Calculated properties

Calculations on Zr5Co2Ge (space group I4/mcm) with r2SCAN yield a Zr-4d N(E$_{F}$) per eV per Zr atom of 1.05, a Co-3d N(E$_{F}$) per eV per Co atom of 0.81, a Ge-4s N(E$_{F}$) per eV per Ge atom of 0.016 and a Ge-4p N(E$_{F}$) per eV per Ge atom of 0.15.

With r2SCAN, we obtain for Sr$_{2}$NiIr$_{3}$Si$_{4}$ (space group P$\bar{4}$m2, #115) a Sr-4d N(E$_{F}$) per eV per Sr atom of 0.44, a Ni-3d N(E$_{F}$) per eV per Ni atom of 0.73, an Ir-5d N(E$_{F}$) per eV per Ir atom of 0.55 and a Si-3p N(E$_{F}$) per eV per Si atom of 0.42.

With r2SCAN, we obtain for Ca3PdAl3Si2 (space group P-62m) a Ca-3d N(E$_{F}$) per eV per Ca atom of 0.31, a Pd-4d N(E$_{F}$) per eV per Pd atom of 0.086, an Al-3p N(E$_{F}$) per eV per Al atom of 0.36 and a Si-3p N(E$_{F}$) per eV per Si atom of 0.35.

Calculations on La$_{2}$ScRh$_{4}$Sn$_{3}$ (space group P$\bar{4}$m2, #115) with r2SCAN yield a La-5d N(E$_{F}$) per eV per La atom of 0.89, a La-4f N(E$_{F}$) per eV per La atom of 0.093, a Sc-3d N(E$_{F}$) per eV per Sc atom of 0.75, a Rh-4d N(E$_{F}$) per eV per Rh atom of 0.47, a Sn-5s N(E$_{F}$) per eV per Sn atom of 0.039 and a Sn-5p N(E$_{F}$) per eV per Sn atom of 0.49.